DFT results

According to PBEsol, VCuIn$_{2}$S$_{4}$ (space group Amm2) has a net magnetization of 0.24 μB per atom.

According to LDA, Al$_{3}$NiCu$_{2}$ (space group P4/mmm) has an atomic volume of 12.1 Å^3/atom.

According to PBEsol, AlPt$_{2}$Ca (space group P4/mmm) has an atomic volume of 16.7 Å^3/atom.

At the r2SCAN level, AlNbO$_{4}$ (aluminum niobate) (space group Cmcm) (in the AlVO$_{4}$ lattice) shows a bulk modulus of 129 GPa.